Hf on In's site next to interstitial F in InGaZnO4 in P2/m (Ga and Zn ordered in rows, charge 0, on the In site with 6 O at 2.17 to 2.23 Å, atom: F with 1 Hf at 2.20 Å, 7 O at 2.27 to 2.69 Å, 2 Zn at 2.29 Å, 1 Ga at 2.32 Å and 2 In at 2.54 to 2.55 Å, part of the defect) was studied in DFT (r2SCAN), where its QTAIM atomic charge of F in the ground state equals -0.81 e.